Computed values

We ran PET-OMAD-S (machine-learned potential) on rhombohedral Zn₃Al₄Ga (space group R3̄m) (+1.2% shear strain between [1-100] and [11-20]) and found that its energy difference ΔE with respect to the unstrained lattice is 0.201 meV per atom and its shear stress is 0.311 GPa. We ran LAK on tetragonal Pb₄CdS₅ (space group I4) and found that its volume per atom is 27.2 A^3/atom.